Calculated properties

Bi2ScSbSe2Te4, neutral tellurium monovacancy (next to 1 Sb and 2 Sc) in a sheet, 20-site supercell, all Δμ = 0 relative to the elemental phases | PBE | formation energy: 2.1 eV
V6BiSb3 (R3m) | LDA | formation energy: -0.1 eV/atom